crystal	space group	system	functional	remark	result
amorphous InGaZnO4 (a-InGaZnO4)	-	Ga atom (bonded to 5 O; 3.73 Å from the defect) at an O vacancy (charge +2; the missing O was bonded to 3 In and 1 Zn; nearest metals In at 2.1 Å, Zn at 2.2 Å, In at 2.4 Å, In at 2.9 Å and Ga at 3.0 Å)	DFT (r2SCAN)	not checked against measurements; a learned potential made the glass; without the cell's charged background, about 0.2 eV higher per unit of positive charge; with the core hole its sign may differ	initial-state Ga 1s binding-energy shift (relative to its element's mean in the defect-free film) 0.19 eV; initial-state Ga 1s binding-energy shift (relative to the same atom without the defect) 0.07 eV
clean (0001)-oriented α-Al2O3 surface	-	Al atom (in CH3Al; bonded to C, and to 3 O of the surface) of reacted AlMe3 (split into CH3Al (on O) and 2 × CH3 (on Al)), surface coverage 0.73 nm⁻²	PBEsol ΔSCF on r2SCAN+rVV10 geometries	its lab check passed, but had no case like this; its calibration, in a metal, may not carry over; other products may be lower	core-level Al 2p3/2 binding energy (from the vacuum level of the adsorbate-free surface, calibrated to one measured line) 78.74 eV
the aqueous equilibrium [Sb(H2PO4)(OH)2(H2O)2] ⇌ [Sb(HPO4)(OH)2(H2O)]⁻ + H2O + H⁺	-	ligand, in any protonation state: phosphate	PBE0-D3(BJ)/SMD//B3LYP-D4 with no outer waters and a literature proton hydration energy	the same calculation in ωB97M-V/SMD missed its lab check; the method's mean absolute error on like measurements is 4.1 log units	pKa at 25 °C 4.9
5-layer stack of WSe2 in AbA CaC AcA CaC AcA stacking	-	stacking listed bottom to top, anions in uppercase	HSE06 on r2SCAN+rVV10 geometries	not checked against measurements	mean electrostatic potential at layer 2's atoms minus layer 1's (from the bottom) 51.1 mV; mean electrostatic potential at layer 3's atoms minus layer 2's (from the bottom) 0.6 mV; mean electrostatic potential at layer 4's atoms minus layer 3's (from the bottom) -0.2 mV; mean electrostatic potential at layer 5's atoms minus layer 4's (from the bottom) -7.5 mV
amorphous SiO2 surface with an OH density of 4.1 nm⁻²	-	reaction O-H* + SiH3(NiPr2) → O-SiH3* + HNiPr2 (first ligand exchange), periodic surface cell, 1.45 nm²	ωB97M-V//r2SCAN+rVV10	r2SCAN+rVV10 missed its lab check on barriers; one patch of a glass that a learned potential made; the reference surface relaxed to a lower form	activation barrier (from the adsorbed state) 0.16 eV; transition-state energy (relative to the separated reactants) -0.93 eV; reverse barrier (from the adsorbed products) 0.35 eV; overall barrier (largest rise from any state to a later one, desorption included) 0.59 eV
Al3 N4 Y1	Cm, monoclinic	fluorine at an interstitial site (F_i), ordered compound, μ_i set to the pure elements	hybrid DFT (HSE06)	a lower state may be missing; the guest may have taken a host atom's site; not checked against measurements	formation energy with Fermi level at valence band top (charge +2) -4.97 eV; formation energy with Fermi level at valence band top (charge +1) -4.00 eV
aqueous cleavage of the Si-O bond of Si(OH)-O at a corner of the cage Si4O6, whose other corners bear H (a cluster model of SiO2) by HF2⁻	-	3 additional explicit H₂O, etchant at 1 mol L⁻¹, associative reaction path	ωB97M-V/SMD//B3LYP-D4	this method missed its lab check; the change with temperature is unreliable	Gibbs energy barrier at 80 °C (largest rise from the reactants or any minimum reached first) 39.1 kJ/mol; log10 of the Eyring rate per bond in s⁻¹ (80 °C, 1 mol/L of etchant) 7.1
PbH + H⁻ channel of DEA to gaseous PbH2	-	-	B2GP-PLYP-D3(BJ)//ωB97X-D3(BJ)	not checked against measurements	thermochemical threshold energy at 0 K 1.56 eV
180° domain wall parallel to (21-30) in AlN (wurtzite, P6_3mc)	-	an IDB* broken by a kink at every 2.5 cells, which steps forward by shifting these kinks along, with both directions across the polar axis strained by -3%	LDA on r2SCAN+rVV10 geometries	not checked against measurements	wall energy 351.1 mJ/m²; barrier for the whole wall to move one step 269.4 mJ/m²
a single Ni adatom on Si(100)-(2×1), with one H on each dimer atom	-	-	HSE06//r2SCAN+rVV10	the same calculation in r2SCAN+rVV10 missed its lab check on barriers; the adatom is metastable, as it's lower once it enters or rearranges the surface; it lies within the top layers, so is no ordinary adatom	hopping diffusion barrier in the easiest direction 1.194 eV; hopping diffusion barrier in the second easiest direction 1.479 eV
Zn (zinc metal)	P6_3/mmc, hexagonal	slip by 1/3[1-100] on (0001)	LDA on r2SCAN geometries	not checked against measurements	unstable stacking fault energy (relaxed only along the normal) 161 mJ/m²; fault energy after the whole slip (relaxed only along the normal) 131 mJ/m²
amorphous mixed oxide of indium, gallium and zinc in the atomic proportions 2:2:1	-	O atom (neighbours Ga at 1.82 Å (which has 4 O), In at 2.11 Å (5 O), In at 2.27 Å (6 O); 2.36 Å from the defect) at interstitial H (charge -1; as H on metal; nearest metals In at 2.0 Å, Ga at 2.1 Å, In at 2.2 Å, Ga at 2.6 Å and Ga at 3.0 Å)	HSE06 ΔSCF on r2SCAN geometries	not checked against measurements; a learned potential made the glass; usually not the lowest form at this charge; without the cell's charged background, about 0.2 eV higher per unit of positive charge	core-level O 1s binding-energy shift (relative to its element's mean in the defect-free film) -0.41 eV